Simulation summary

Task: estimate the an optimally tuned hybrid (PBE-based) result for In2AlN3 in P63mc.
Answer: optimally tuned short-range exact-exchange fraction 19.2 % and Wannier spread Ω of the orbital used for tuning 2.25 Å²

Q: What does an optimally tuned hybrid (PBE-based) give for PbS2 in R-3m?
A: The optimally tuned short-range exact-exchange fraction is 13.5 % and the Wannier spread Ω of the orbital used for tuning is 6.23 Å².

Task: estimate the an optimally tuned hybrid (PBE-based) result for SnB4S7 in Pmn21.
Answer: optimally tuned short-range exact-exchange fraction 28.8 % and Wannier spread Ω of the orbital used for tuning 1.97 Å²

Task: estimate the an optimally tuned hybrid (PBE-based) result for CaZrN2 (calcium zirconium nitride) in R-3m.
Answer: optimally tuned short-range exact-exchange fraction 14.6 % and Wannier spread Ω of the orbital used for tuning 1.99 Å²

Task: estimate the an optimally tuned hybrid (PBE-based) result for sulvanite Cu3NbTe4 in P-43m.
Answer: optimally tuned short-range exact-exchange fraction 23.5 % and Wannier spread Ω of the orbital used for tuning 3.32 Å²

Q: What does an optimally tuned hybrid (PBE-based) give for defect chalcopyrite cadmium indium telluride?
A: The optimally tuned short-range exact-exchange fraction is 30.4 % and the Wannier spread Ω of the orbital used for tuning is 3.54 Å².

Q: What does an optimally tuned hybrid (PBE-based) give for Rb3CuO2 (rubidium copper oxide) in P21/c?
A: The optimally tuned short-range exact-exchange fraction is 26.1 % and the Wannier spread Ω of the orbital used for tuning is 2.88 Å².

Task: estimate the an optimally tuned hybrid (PBE-based) result for La3BiO7 (lanthanum bismuth oxide) in Cmcm.
Answer: optimally tuned short-range exact-exchange fraction 23.7 % and Wannier spread Ω of the orbital used for tuning 1.54 Å²

Q: What does an optimally tuned hybrid (PBE-based) give for stannite-type InZn2CuS4?
A: The optimally tuned short-range exact-exchange fraction is 26.5 % and the Wannier spread Ω of the orbital used for tuning is 0.67 Å².

Task: estimate the an optimally tuned hybrid (PBE-based) result for CuBeGaSe3 (copper beryllium gallium selenide) in Cm.
Answer: optimally tuned short-range exact-exchange fraction 26.1 % and Wannier spread Ω of the orbital used for tuning 4.84 Å²

Task: estimate the an optimally tuned hybrid (PBE-based) result for LaSnSbO6 in P312.
Answer: optimally tuned short-range exact-exchange fraction 25.6 % and Wannier spread Ω of the orbital used for tuning 0.96 Å²

Task: estimate the an optimally tuned hybrid (PBE-based) result for LuZnGaO4 (lutetium zinc gallium oxide) in R3m.
Answer: optimally tuned short-range exact-exchange fraction 28.7 % and Wannier spread Ω of the orbital used for tuning 1.12 Å²

Q: What does an optimally tuned hybrid (PBE-based) give for zircon-type lutetium arsenate?
A: The optimally tuned short-range exact-exchange fraction is 30.3 % and the Wannier spread Ω of the orbital used for tuning is 0.95 Å².

Q: What does an optimally tuned hybrid (PBE-based) give for cubic pyrochlore cadmium pyroniobate?
A: The optimally tuned short-range exact-exchange fraction is 22.3 % and the Wannier spread Ω of the orbital used for tuning is 1.22 Å².

Task: estimate the an optimally tuned hybrid (PBE-based) result for K2NiF4-type barium orthostannate.
Answer: optimally tuned short-range exact-exchange fraction 23.2 % and Wannier spread Ω of the orbital used for tuning 1.52 Å²

Task: estimate the an optimally tuned hybrid (PBE-based) result for Cu2SiSe3 in Cc.
Answer: optimally tuned short-range exact-exchange fraction 26.4 % and Wannier spread Ω of the orbital used for tuning 3.30 Å²

Q: What does an optimally tuned hybrid (PBE-based) give for CBTS in P3121?
A: The optimally tuned short-range exact-exchange fraction is 26.4 % and the Wannier spread Ω of the orbital used for tuning is 0.75 Å².

Q: What does an optimally tuned hybrid (PBE-based) give for Ga2GeO5 in Pnnm?
A: The optimally tuned short-range exact-exchange fraction is 27.0 % and the Wannier spread Ω of the orbital used for tuning is 0.88 Å².

Task: estimate the an optimally tuned hybrid (PBE-based) result for CuGaSnSe4 (copper gallium tin selenide) in I-4.
Answer: optimally tuned short-range exact-exchange fraction 29.2 % and Wannier spread Ω of the orbital used for tuning 2.50 Å²

Q: What does an optimally tuned hybrid (PBE-based) give for lithium aluminum selenide in Pna21?
A: The optimally tuned short-range exact-exchange fraction is 42.4 % and the Wannier spread Ω of the orbital used for tuning is 2.15 Å².

Q: What does an optimally tuned hybrid (PBE-based) give for Sr2Ge3O8 in C2/m?
A: The optimally tuned short-range exact-exchange fraction is 27.7 % and the Wannier spread Ω of the orbital used for tuning is 0.96 Å².

Task: estimate the an optimally tuned hybrid (PBE-based) result for Ba2Sn3O8 (barium tin oxide) in C2/m.
Answer: optimally tuned short-range exact-exchange fraction 25.3 % and Wannier spread Ω of the orbital used for tuning 1.08 Å²

Task: estimate the an optimally tuned hybrid (PBE-based) result for Sc2Zr5O13 (scandium zirconium oxide) in R3.
Answer: optimally tuned short-range exact-exchange fraction 24.4 % and Wannier spread Ω of the orbital used for tuning 1.14 Å²

Q: What does an optimally tuned hybrid (PBE-based) give for LuCuO2 (lutetium copper oxide) in R-3m?
A: The optimally tuned short-range exact-exchange fraction is 27.7 % and the Wannier spread Ω of the orbital used for tuning is 1.16 Å².

Q: What does an optimally tuned hybrid (PBE-based) give for Ba5Al6O14 (barium aluminum oxide) in Cmc21?
A: The optimally tuned short-range exact-exchange fraction is 29.5 % and the Wannier spread Ω of the orbital used for tuning is 1.33 Å².

Task: estimate the an optimally tuned hybrid (PBE-based) result for brownmillerite Sr2In2O5 in Ima2.
Answer: optimally tuned short-range exact-exchange fraction 24.6 % and Wannier spread Ω of the orbital used for tuning 1.26 Å²

Q: What does an optimally tuned hybrid (PBE-based) give for ScSrIO6 in P-31c?
A: The optimally tuned short-range exact-exchange fraction is 28.4 % and the Wannier spread Ω of the orbital used for tuning is 1.34 Å².

Q: What does an optimally tuned hybrid (PBE-based) give for lithium thioantimonate in Pmn21?
A: The optimally tuned short-range exact-exchange fraction is 34.7 % and the Wannier spread Ω of the orbital used for tuning is 3.51 Å².

Task: estimate the an optimally tuned hybrid (PBE-based) result for Zn4O3Te in I-42m.
Answer: optimally tuned short-range exact-exchange fraction 35.4 % and Wannier spread Ω of the orbital used for tuning 2.64 Å²

Task: estimate the an optimally tuned hybrid (PBE-based) result for strontium orthoborate in R-3c.
Answer: optimally tuned short-range exact-exchange fraction 32.9 % and Wannier spread Ω of the orbital used for tuning 1.08 Å²

Task: estimate the an optimally tuned hybrid (PBE-based) result for SrLuCuSe3 (strontium lutetium copper selenide) in Cmcm.
Answer: optimally tuned short-range exact-exchange fraction 36.6 % and Wannier spread Ω of the orbital used for tuning 2.55 Å²

Q: What does an optimally tuned hybrid (PBE-based) give for TlMgSbO4·6H2O in Pmn21?
A: The optimally tuned short-range exact-exchange fraction is 26.3 % and the Wannier spread Ω of the orbital used for tuning is 2.96 Å².